Computed values

formula; space group; case; theory; result
orthorhombic K2SBr3Cl3; Fmm2, no. 42; -; PBEsol; cell volume per atom 27.3 A^3/atom
orthorhombic lead zinc tin selenide (PbZn2SnSe4); Pmmm, no. 47; on the lattice of PbZn2SnS4; HSE06; density of electronic states g(E) within roughly 0.2 eV on either side of the Fermi level 0.142 states/eV per atom